Computed values

Formula & Space group & Case & Functional & Remark & Result \\
\hline
Si on Ru's site in a stack of amorphous SiO2 between Ru(0001) electrodes with 1.1 more O per nm² & - & in the electrode's outer plane at interface 1, at a site bonded to 1 O + 9 Ru, 10.5×10¹³ per cm² & HSE & one site in one model; run without spin & q_B(Si), the net Bader charge 0.39 e \\
rocksalt MgO & - & (001) film at -1% biaxial strain, space group I4/mmm & GGA-PBEsol & not checked against measurements & strain energy E_strain relative to the zero-stress cell 4.1 meV per formula unit; average in-plane stress (tensile positive) -3.6 GPa \\
ZrAl & Cmcm & aluminum-site vacancy & RPBE & the same calculation in r2SCAN missed its lab check on diffusion in compounds; a lower path may exist & b-axis migration barrier 4.49 eV; activation energy for diffusion along b (formation + migration), stoichiometric crystal at 300 °C 6.48 eV \\
gas-phase reaction GaMe3(PMe3) → GaMe3 + PMe3 & - & - & a collision-limit estimate on CCSD(T)//PBE0-D3(BJ) & not checked against measurements & log10 k_∞ (s⁻¹), upper bound, 200 °C 10.0; log10 k_∞ (s⁻¹), upper bound, 300 °C 11.3; log10 k_∞ (s⁻¹), upper bound, 400 °C 12.3 \\